Calculated properties

With r2SCAN+rVV10, we obtain for the NaAuGa2Te4 (100) surface (space group I-4) a surface energy of 0.4 J/m2. With r2SCAN+rVV10, we obtain for the Sr3Ir (041) surface (space group Cmcm) a surface energy of 0.4 J/m2. With r2SCAN+rVV10, we obtain for the Cu5GaTe4 (114) surface (space group I-42m) (remark: perhaps lowered by a distortion) a surface energy of 0.2 J/m2. With r²SCAN, we obtain for the Li2Zn3GeP4 (110) surface (space group I-42m) a surface energy of 0.7 J/m2. Calculations on the TaFe2Ru9Ga2Al4 (101) surface (space group P-1) with r²SCAN yield a surface energy of 2.8 J/m2. With r²SCAN, we obtain for the NaBaBr3 (001) surface (space group Pnma) a surface energy of 0.2 J/m2. With r²SCAN, we obtain for the Pb4La4Ti7O24 (0001) surface (space group P-3) a surface energy of 0.9 J/m2. Calculations on the NaCuSiS3 (20-1) surface (space group Cc) with r²SCAN yield a surface energy of 0.4 J/m2. Calculations on a (111) slab of VO (vanadium(II) oxide) (space group Cmcm) with r²SCAN yield a surface energy of 1.8 J/m2. With r²SCAN, we obtain for the Sc2Ga2Hf5O16 (60-1) surface (space group C2/m) a surface energy of 1.1 J/m2. With r²SCAN, we obtain for the Zn2Mo3O8 (10-10) surface (space group P63mc) a surface energy of 2.1 J/m2. With r²SCAN, we obtain for the Ag2Zn3ThTe2O12 (101) surface (space group I41/acd) (remark: perhaps lowered by a distortion) a surface energy of 1.0 J/m2.